DFT results

Formula	Symmetry	Case	Functional	Remark	Computed bandgap [eV]	measured
rhombohedral GeSb2Se2Te2	R3m	2D form, 1-layer	HSE	doubtful: the step to a band edge, which was taken from another method's bands, may not hold here	0.4	-
orthorhombic SrCaGe(001) surface	Pnma	t_film = 13.8 Å	GGA-PBE	doubtful: the gap is so narrow that the bands may be crossed or inverted	0.1	-
ZrGeO4	Cmmm	-	HSE06+D3(BJ)	-	3.1	-
monoclinic ordered AlAs0.4P0.2Sb0.4	C2	-	GW (G0W0 from PBE)	-	1.8	-
orthorhombic ZrTaIr2Si2	Pmn2_1	-	LDA	-	0.0	-
monoclinic ordered ZnS0.5Se0.5(010) surface	Cm	t_film = 5.8 Å	LDA	-	2.8	-
cubic ordered InAs0.25P0.75	P-43m	-	GGA-PBE	doubtful: the gap is so narrow that the bands may be crossed or inverted	0.1	-
tetragonal WS3	P4/ncc	2D form, 3-layer slab	HSE	-	1.6	-
rock-salt CaO	Fm-3m	(001) surface, 9.7 Å film	HSE06@PBE	-	4.3	bulk CaO (Fm-3m): band gap 6.9 eV (direct, optical)
cubic HfSiO4(110) surface	F-43m	t_film = 5.8 Å	HSE06@PBE	-	2.7	bulk HfSiO4 (amorphous): band gap 6.0 eV
orthorhombic ordered Ge0.5Si0.5O2	Cmmm	-	HSEsol	-	4.5	-
monoclinic ordered Cs0.5Rb0.5H2PO4	Pm	-	GGA-PBEsol	-	4.9	-
ZrTiS4	P21/m	-	GGA-PBE	-	0.5	-
Na6AsPS4Se4	P1	-	GGA-PBEsol	-	1.0	-
triclinic ordered Mg0.4Cd0.4Zn0.2S0.6Se0.4	P1	-	TASK	-	3.2	-
trigonal ordered Cd0.5Hg0.5Se0.5Te0.5(11-20) surface	P3m1	t_film = 4.5 Å	GGA-PBE	-	2.0	-